{"compound": "monoclinic ClI5Zn2", "space_group": "P21/m", "system": "(001) surface plane", "method": "DFT-r2SCAN", "surface energy σ [J m-2]": 0.03}
{"compound": "tetragonal Te2Y", "space_group": "P4/nmm", "method": "r2SCAN, from the Fermi surface", "⟨ωp⟩ [eV]": 4.92}
{"compound": "orthorhombic AlITe", "space_group": "Pbca", "system": "(001) surface plane", "method": "DFT-r2SCAN", "surface energy σ [J m-2]": 0.03}
{"compound": "Tl6Se3I", "space_group": "P21/m", "method": "r2SCAN+rVV10", "bulk modulus B [GPa]": 21}
{"compound": "GaAlGeSiAs2", "space_group": "P3m1", "system": "temperature: 300", "method": "Boltzmann equation in PET-MAD, on a structure that the potential relaxed and DFT didn't", "wave-like tunneling fraction of κL at room temperature from the Boltzmann transport equation with a machine learning potential [%]": 0.36, "four-phonon scattering rate normalized to the total rate for heat-carrying phonons at room temperature (BTE with MLP force constants) [%]": 10.2, "Λ50 at room temperature (phonon BTE, MLIP) [nm]": 214.0, "lattice thermal conductivity along the a axis at room temperature from the Boltzmann transport equation with a machine learning interatomic potential [W/m·K]": 47.45, "MLIP-BTE κl ∥ b at room temperature [W/m·K]": 47.45, "lattice contribution to the c-axis thermal conductivity at room temperature from Boltzmann transport theory with a machine learning potential (MLP) [W/m·K]": 39.39}
{"compound": "rhombohedral GaS (gallium monosulfide)", "space_group": "R-3m", "method": "DFT-r2SCAN", "elastic shear modulus [GPa]": 17, "Young's modulus E [GPa]": 42}
{"compound": "hexagonal Ti2Zr", "space_group": "P6/mmm", "method": "DFT-r2SCAN", "V/N [A^3/atom]": 19.6}
{"compound": "triclinic KNaNi2O4", "space_group": "P1", "method": "DFT-HSE06", "calculated smallest direct band-gap energy Eg,dir [eV]": 3.15, "mass density [g/cm^3]": 3.66, "E_compound − E_competing phases [meV per atom]": 38}
{"compound": "Bi2Nb3Te5", "space_group": "I-43m", "system": "temperature: 600, bands: hse06, carriers: holes, doping: 19", "method": "AMSET without the carriers' screening of phonons (r2SCAN's bands fitted to HSE06's, with spin-orbit coupling)", "S (AMSET, p = 10¹⁹ cm⁻³, T = 600 K) [uV/K]": 458, "maximum p-type power factor at 600 K from AMSET [μW/(cm K²)]": 86.4, "p-type PF_max (AMSET, best axis, 600 K) [μW/(cm K²)]": 86.4, "best-to-worst-axis S²σ ratio at 600 K from AMSET, at the hole concentration that maximises the best-axis S²σ": 1.0, "maximum p-type thermoelectric figure of merit at 600 K (assumed κL)": 2.15}
{"compound": "Ge3Ir2S3", "space_group": "R-3", "system": "carriers: holes", "method": "PBEsol, with HSE06's band energies", "acoustic-phonon share of the inverse hole mobility 1/μh (nearest 5%) [%]": 0.00, "hole density-of-states effective mass (HSE06 bands) [m0]": 0.16}
{"compound": "B22P4S3", "space_group": "R-3m", "method": "DFT-r2SCAN", "formation energy per atom [eV atom⁻¹]": -0.32}
{"compound": "SrO3", "space_group": "Aea2", "method": "DFT-r2SCAN", "phonon thermal conductivity κph in the direction where it is highest, from the Boltzmann equation with r2SCAN at room temperature [W/m·K]": 2.64}
{"compound": "BaMn2V2O8", "space_group": "R-3", "method": "r2SCAN+U", "formation energy per atom [eV atom⁻¹]": -2.57}
{"compound": "triclinic B8F12O8Si", "space_group": "P1", "method": "DFT-r2SCAN", "low-frequency dielectric constant": 2.9}
{"compound": "tetragonal O8PbTh3", "space_group": "P4/nbm", "system": "(111) surface plane", "method": "DFT-r2SCAN", "surface energy σ [J m-2]": 1.12}
{"compound": "hexagonal CNaNb2O2", "space_group": "P63/mmc", "system": "spin-orbit: if heavy", "method": "anisotropic Eliashberg theory in r2SCAN", "superconducting transition temperature from anisotropic Eliashberg theory in r2SCAN, including any correction for spin-orbit coupling [K]": 7.2}
{"compound": "TiSnSi2Se6", "space_group": "R3", "method": "r2SCAN+rVV10", "V/N [A^3/atom]": 24.8}
{"compound": "tetragonal SnTi2W7", "space_group": "P4/mmm", "method": "DFT-r2SCAN", "bulk modulus B [GPa]": 236}
{"compound": "tetragonal BaLa2MnS4Te", "space_group": "I4/mcm", "method": "DFT-r2SCAN", "mass density [g/cm^3]": 5.02, "E_compound − E_competing phases [meV per atom]": 78, "E_coh per atom [eV atom⁻¹]": 5.07}
{"compound": "cubic AlNi2Si", "space_group": "Fm-3m", "method": "DFT-r2SCAN", "V/N [A^3/atom]": 11.2}
{"compound": "rhombohedral AlBiTeZn", "space_group": "R3m", "system": "temperature: 300, mass of: Al, mass: 114.8", "method": "Boltzmann equation in PET-MAD, on a structure that the potential relaxed and DFT didn't, with Al's mass set to 114.8", "direction-averaged lattice thermal conductivity κ_lat at room temperature from the phonon BTE with a machine learning potential and one element's atomic mass altered [W/m·K]": 12.47, "lattice thermal conductivity along the most conductive direction at room temperature from the Boltzmann transport equation (machine-learned potential, atomic mass of one element changed) [W/m·K]": 13.17, "smallest principal value of the MLIP-based BTE lattice thermal conductivity tensor at room temperature with the mass of one element artificially altered [W/m·K]": 11.07, "lattice thermal conductivity anisotropy ratio κ_max/κ_min at room temperature (BTE, machine-learned potential, one element's mass changed)": 1.19, "isotopically pure κ_lat at room temperature (orientational average, phonon BTE, machine-learned force field, mass substitution on one element) [W/m·K]": 12.59, "average fractional linewidth Γ/ω at room temperature from the ML-potential phonon BTE with a fictitious mass for one atomic species [%]": 0.87}
{"compound": "orthorhombic GeN4SnZn2", "space_group": "Pmn21", "method": "r2SCANh", "formation energy per atom [eV atom⁻¹]": -0.21}
{"compound": "cubic OY3Zr", "space_group": "Pm-3m", "system": "(111) surface plane", "method": "DFT-r2SCAN", "surface energy σ [J m-2]": 1.23}
{"compound": "tetragonal PbSSeSr", "space_group": "P4/mmm", "method": "r2SCAN+rVV10", "bulk modulus B [GPa]": 54}
{"compound": "LaLu(BO3)2", "space_group": "P21/m", "method": "DFT-r2SCAN", "mass density [g/cm^3]": 6.14, "E_compound − E_competing phases [meV per atom]": 50, "E_coh per atom [eV atom⁻¹]": 7.06}
{"compound": "cubic C4PSi3", "space_group": "P-43m", "method": "DFT-PBEsol", "bulk modulus B [GPa]": 228}
{"compound": "monoclinic HfSTe", "space_group": "P2/m", "system": "temperature: 600, bands: hse06, doping: 20", "method": "r2SCAN's bands fitted to HSE06's (with spin-orbit coupling)", "HSE06+SOC band gap of the bands used (negative for band overlap) [eV]": 0.08}
{"compound": "hexagonal Au2Cu3K", "space_group": "P6/mmm", "method": "DFT-r2SCAN", "bulk modulus B [GPa]": 84}
{"compound": "trigonal BSSe2W", "space_group": "P3m1", "system": "carriers: holes", "method": "a model fitted to full electron-phonon transport (PBEsol, on bands fitted to HSE06's, with spin-orbit coupling)", "optimal orientation-averaged p-type S²σ from a model fitted to full e-ph matrix elements [μW/(cm K²)]": 18}
{"compound": "hexagonal CN6NbTi6", "space_group": "P63/mmc", "method": "DFT-r2SCAN", "mass density [g/cm^3]": 5.80, "E_compound − E_competing phases [meV per atom]": 30, "E_coh per atom [eV atom⁻¹]": 6.79, "DOS at the Fermi level [per eV per atom]": 0.37}
{"compound": "tetragonal In4Se", "space_group": "I4/m", "method": "r2SCAN+rVV10, for the best-conducting or the mean polarisation", "lowest plasmon energy ħω_p (highest-conductivity or averaged polarization) [eV]": 12.17}
{"compound": "orthorhombic Ca2HfO4", "space_group": "Pbam", "method": "DFT-HSE06", "calculated E_gap [eV]": 5.47}